First-principles data

- Mn5Si (Cmmm), at 4 GPa: PET-OMat-S (machine-learned potential) atomic volume 11 A^3/atom
- Zn₂SnTe₃Se (Cm): r2SCAN maximum phonon frequency at Γ (simulation cell) 210.7 cm-1, alloy formation enthalpy from the P-42m parent compounds Zn₂SnSe₄ and Zn₂SnTe₄ 11.89 meV/atom
- LiBiS (P2₁/m): vdW-DF3-opt2 atomic volume 24 A^3/atom
- Be₅Hf (P6/mmm): MS2 heat of formation -0.2 eV per atom